DFT results

compound	symmetry	method	ΔH_f [eV atom⁻¹]
Sm2VW3	P63/mmc	GGA-PBE	0.29